Co4LuYGe4 (#65) by PET-OMat-S (machine-learned potential) -> S-wave velocity of the polycrystalline material 2.850 km s⁻¹, θD from elastic constants 377.6 K
GaRh2Co4Mo (#123) by GGA-PBEsol -> S-wave velocity of the polycrystalline material 3.537 km s⁻¹, θD from elastic constants 513.6 K
PtW (#51) by HSE -> S-wave velocity of the polycrystalline material 2.880 km s⁻¹, θD from elastic constants 386.4 K
Ni2W3Ta (#42) by MACE-MPA-0 (machine-learned potential) -> S-wave velocity of the polycrystalline material 2.139 km s⁻¹, θD from elastic constants 294.8 K
Al4CdMgO8 (#216) by GGA-PBEsol -> S-wave velocity of the polycrystalline material 4.309 km s⁻¹, θD from elastic constants 664.7 K
BeNa2GeSe2S2 (#5) by PET-MAD-S 1.6 (machine-learned potential) -> S-wave velocity of the polycrystalline material 2.268 km s⁻¹, θD from elastic constants 267.8 K
Zn2Li2RbCsO4 (#21) by GGA-PBEsol -> S-wave velocity of the polycrystalline material 2.292 km s⁻¹, θD from elastic constants 313.4 K
AuAg3Nb (#8) by PET-OMat-S (machine-learned potential) -> S-wave velocity of the polycrystalline material 1.633 km s⁻¹, θD from elastic constants 210.4 K
MgCu2GeTeSe3 (Cm) by PET-OMAD-S (machine-learned potential) -> S-wave velocity of the polycrystalline material 1.980 km s⁻¹, θD from elastic constants 230.9 K
GeSi9 (#160) by GGA-PBEsol -> S-wave velocity of the polycrystalline material 4.772 km s⁻¹, θD from elastic constants 576.9 K
AlTiCo10 (#44) by EAM (force field) -> S-wave velocity of the polycrystalline material 2.649 km s⁻¹, θD from elastic constants 387.6 K
BaCaGeBi (#47) by GGA-PBEsol -> S-wave velocity of the polycrystalline material 1.827 km s⁻¹, θD from elastic constants 194.3 K
Cu8Cr (#139) by GGA-PBEsol -> S-wave velocity of the polycrystalline material 2.521 km s⁻¹, θD from elastic constants 371.8 K
WRu3Co2 (P-6m2) by GGA-PBEsol -> S-wave velocity of the polycrystalline material 3.262 km s⁻¹, θD from elastic constants 462.7 K
GaZn2Rh6Hf3 (#71) by PET-MAD-S 1.6 (machine-learned potential) -> S-wave velocity of the polycrystalline material 2.407 km s⁻¹, θD from elastic constants 325.9 K
MgSO4 (#31) by r²SCAN -> S-wave velocity of the polycrystalline material 4.066 km s⁻¹, θD from elastic constants 612.0 K
Sn2SrCs2S4 (#12) by GGA-PBEsol -> S-wave velocity of the polycrystalline material 1.546 km s⁻¹, θD from elastic constants 163.7 K
ZrTi3Pd2 (Amm2) by PET-OMat-S (machine-learned potential) -> S-wave velocity of the polycrystalline material 2.462 km s⁻¹, θD from elastic constants 318.9 K
LaTeO3F (P-1) by GGA-PBEsol -> S-wave velocity of the polycrystalline material 1.837 km s⁻¹, θD from elastic constants 226.8 K
Ru6Nb3Ta (#38) by PET-OMat-S (machine-learned potential) -> S-wave velocity of the polycrystalline material 2.423 km s⁻¹, θD from elastic constants 322.8 K
Mg2Si2GeO8 (#5) by GGA-PBEsol -> S-wave velocity of the polycrystalline material 4.152 km s⁻¹, θD from elastic constants 653.9 K
TiLi2K2Te4 (#21) by GGA-PBEsol -> S-wave velocity of the polycrystalline material 1.362 km s⁻¹, θD from elastic constants 143.0 K
GaAl3As4 (Pm) by GGA-PBEsol -> S-wave velocity of the polycrystalline material 3.087 km s⁻¹, θD from elastic constants 360.3 K
Al3NP2 (#44) by GGA-PBEsol -> S-wave velocity of the polycrystalline material 4.653 km s⁻¹, θD from elastic constants 606.8 K